When NaCl-type SeSn is calculated with SevenNet-l3i5 (machine-learned potential), the highest zone-centre vibration of the computed cell is 71.60 cm⁻¹.
We ran DFT (LDA) on orthorhombic C5Mo2Si3 in Imm2 (remark: doubtful: it includes the strain energy of another functional's geometry) and found that its formation energy is 0.38 eV per atom.
We ran PET-MAD-S 1.6+D3(BJ) (machine-learned potential) on a neutral S vacancy (site 4 of 6) in MgCdZn4S6 in P3m1 (36-atom cell, from the pure elements) and found that its formation energy is 4.52 eV.
We ran DFT-PBEsol on a (0001)-oriented surface of hexagonal Mg3Zr4 in P6_3/m (t_film = 12.4 Å) and found that its surface energy is 1.33 J/m².
We ran r²SCAN-L on orthorhombic CoPSc in Pnma and found that its calculated band gap is 0.00 eV.
When substitutional manganese on the nickel site (MnNi) in orthorhombic BaCu3Ni2 in Cmcm (1 out of 8) is calculated with DFT-r2SCAN, the lattice constant a is 10.23 Å, the lattice constant b is 8.068 Å, the lattice constant c is 4.890 Å, the mean distance from the doped site to its 8 nearest neighbours is 2.507 Å and the change in volume per atom is 2.123 %.
When monoclinic At7IPb4 in Cm is calculated with r²SCAN+rVV10, the hole mass (harmonic mean over directions) is 0.595 m_e, the shear modulus (Hill average) is 7.01 GPa, the Young's modulus (Hill average) is 18.18 GPa, the energy of mixing from PbAt2 and PbI2 in the P63mc structure is 0.297 meV/atom and the Poisson's ratio (Hill average) is 0.297.
When K substituting for Hf in HfSiO4 in I41/amd (1 in 8) is calculated with DFT-PBEsol, the net spin moment of the cell is 2.983 μB and the largest spin moment on one atom is 0.152 μB.